DFT results

AK13 gives alpha-cristobalite GeO2 (P41212) (+2.4% biaxial strain in the (100) plane, other dimensions held) a theoretical Eg of 5.05 eV. Experiment gives unstrained GeO2 (amorphous) an optical gap of 5.63 eV.
GLLB-SC predicts that MgHgZn₂TeSe₃ (Cm, no. 8) (+3% biaxial strain in the (001) plane) has a theoretical Eg of 1.67 eV.
r²SCAN predicts that UAu₂ (Cmmm, no. 65) (+3% biaxial strain in the (001) plane) has a theoretical Eg of 0.00 eV.
HSE06 predicts that GaIn3AlN5 (Imm2) has a theoretical Eg of 1.36 eV.
LDA gives SnSi4 (I41/amd) (on the lattice of GeSi4) a theoretical Eg of 0.00 eV.
HSE06 gives CoAl₂SO₈ (Cmmm, no. 65) a theoretical Eg of 1.74 eV.
PBEsol predicts that MnRhNiAl (Pmmm) has a theoretical Eg of 0.00 eV.
LAK predicts that Sr₂Ni₄Mg₃Zn₃ (Cmmm, no. 65) has a theoretical Eg of 0.00 eV.